compound & functional & remark & result \\
\hline
orthorhombic LaGaO$_3$ (001) covered by half-Heusler YNiSb (110) & r2SCAN+rVV10 with HSE06 band edges & - & VBM of YNiSb relative to LaGaO$_3$ 3.70 eV; CBM of YNiSb relative to LaGaO$_3$ -1.40 eV \\
a-Mg$_{0.6}$Y$_{0.4}$O$_{1.2}$ on top of GaN & dielectric-dependent PBE0 & a learned potential made the glass & computed E$_g$ (insulator) 5.739 eV \\
W (110) on a ThO$_2$ (110) (fluorite structure) substrate & r2SCAN+rVV10 & - & interfacial spacing d 2.19 angstrom \\
a-Ta$_{0.9}$Sr$_{0.1}$O$_{2.35}$ on top of Si & r2SCAN with hybrid band edges & a learned potential made the glass; this method failed its lab check & CBM of Ta$_{0.9}$Sr$_{0.1}$O$_{2.35}$ relative to Si 0.849 eV; VBM of Si relative to Ta$_{0.9}$Sr$_{0.1}$O$_{2.35}$ 3.768 eV \\
amorphous SiO$_2$/largely crystalline HfO$_2$ stack with an Mg–Zr oxide layer, 50% Mg and 50% Zr & r2SCAN & a learned potential made the glass & ΔV$_T$ -0.186 V; increase in total thickness (Δd) 2.040 angstrom; (E − E$_{crystalline}$ oxide) per cation 0.220 eV \\
TaB contact to O-terminated diamond (001) & r2SCAN with HSE06 band edges & this method failed its lab check & φ$_{Bn}$ 3.42 eV; φ$_{Bp}$ 1.87 eV \\
tetragonal KAlF$_4$ (001)/orthorhombic Ca$_2$Ge (001) & r2SCAN+rVV10 & - & ideal work of separation 0.32 J m-2; minimum interfacial distance 2.36 angstrom; potential step due to the interface dipole -2.87 eV \\
Pnma Sb2Se3(100) on Pbam Bi2Al4O9(010) & r2SCAN+rVV10 with HSE06 band edges & - & VBM of Sb$_2$Se$_3$ relative to Bi$_2$Al$_4$O$_9$ 1.27 eV; CBM of Sb$_2$Se$_3$ relative to Bi$_2$Al$_4$O$_9$ -1.25 eV \\
Pm-3n V3Si(110) on Pm-3m NiAl(110) & r2SCAN+rVV10 & - & ideal work of separation 3.85 J m-2; minimum interfacial distance 2.29 angstrom; contact potential -1.02 eV \\
rhombohedral Al$_4$C$_3$ (0001)/orthorhombic GeS (100) & r2SCAN+rVV10 & - & ideal work of separation 0.48 J m-2; minimum interfacial distance 2.83 angstrom; potential step due to the interface dipole -0.09 eV \\
NbRh on CdZnTe2(110) & r2SCAN & - & areal energy density of the interface 0.89 J m-2 \\
crystalline HfW in contact with a-HfO$_2$, with 7 O/nm² at the interface & r2SCAN & a learned potential made the glass & separated-electrode WF 4.489 eV; work of separation W$_{sep}$ without relaxation 3.127 J m-2 \\
Ni (111) on a MgWO$_4$ ($\bar{1}$11) (wolframite structure) substrate & r2SCAN+rVV10 with HSE06 band edges & - & φ$_{Bn}$ 0.96 eV \\
GaSb$_{0.5}$As$_{0.5}$/Al$_{0.5}$In$_{0.5}$As on a (001) InP substrate & HSE06 + SOC & - & CBM of Al0.5In0.5As relative to GaSb0.5As0.5 0.022 eV; VBM of GaSb0.5As0.5 relative to Al0.5In0.5As 0.666 eV; computed energy gap of GaSb0.5As0.5 0.741 eV; computed energy gap of Al0.5In0.5As 1.429 eV \\
TiAl (101) on a TiO2-ended BaTiO$_3$ (001) (cubic perovskite structure) substrate & r2SCAN+rVV10 & this method failed a lab check: a work of adhesion's change between two substrates & ideal work of separation 2.18 J m-2; work of adhesion (lesser of the work of separation and twice the metal surface energy) 2.18 J m-2; contact angle θ 86 degrees \\
Fm-3m Al(100) on Cmc21 WP2(010) & r2SCAN+rVV10 & - & ideal work of separation 1.67 J m-2; minimum interfacial distance 2.35 angstrom; contact potential -0.75 eV \\